With PBEsol on HSE06 geometries, we obtain for Tc on Mg's site in MgO (Fm-3m) (charge +1, spin 1, about D4h symmetry, nucleus: Mg with 6 O at 2.07 to 2.14 Å, 3.02 Å from the atom with the most spin, mean of 8 alike) (remark: the isotropic part lacks core polarization) an A_iso(²⁵Mg) of -0.97 MHz and a b(²⁵Mg) = (A∥ − a)/2 of -0.17 MHz.